Calculations on Ta2NbC3 (space group P-3m1, No. 164) with PET-OMat-S (machine-learned potential) yield a formation energy from the elements of -0.6 eV atom⁻¹.